{"compound": "gaseous InMe2(NH2)", "system": "name: amidodimethylindium", "method": "PBE0-D3(BJ)//ωB97X-D3(BJ)", "remark": "not checked against measurements", "vertical IE [eV]": 8.65, "AIE [eV]": 7.91, "EA_ad [eV]": 0.22, "vertical detachment energy of the anion [eV]": 0.91}
{"compound": "gaseous SnF3", "system": "name: tin trifluoride", "method": "B2GP-PLYP-D3(BJ)//ωB97X-D3(BJ)", "remark": "not checked against measurements", "vertical IE [eV]": 11.21, "AIE [eV]": 10.16, "vertical electron affinity (VEA) [eV]": 3.55, "EA_ad [eV]": 4.19, "vertical detachment energy of the anion [eV]": 4.67}